Calculated properties

crystal, case, theory, remark, result
H interstitial in 2:2:1 (In:Ga:Zn) amorphous In-Ga-Zn oxide, "sample #4, 168 atoms", HSE06 (relaxed in HSE06) + transition-state theory with r²SCAN prefactors, "a learned potential made the glass; the activation energy is too high, to judge by measurements", "Ea(D) of the defect (q = +1, 100–400 °C) 1.20 eV; log10 of the diffusion prefactor in cm²/s (charge +1, 100 to 400 °C) -2.3"
"AlN(0001), with NH2 on three in four of the top Al atoms and NH3 on the rest", "band of the N-H stretch of hydrogen-bonded NH2 bonded to Al (3 modes per cell), 1.0 nm² cell", r²SCAN+rVV10, the slab has an unscreened polarization field; rough for a hydrogen-bonded group, anharmonic wavenumber ν̃_anh (Morse approximation) 3215 cm⁻¹